Simulation summary

formula & symmetry & theory & highest Γ-point phonon frequency including LO–TO splitting [cm⁻¹] & largest principal refractive index \\
\hline
Ba2Gd2Cu2Ti2O11 & Pmc21 & r²SCAN+U, with HSE06's ε∞ & 774 & 2.25 \\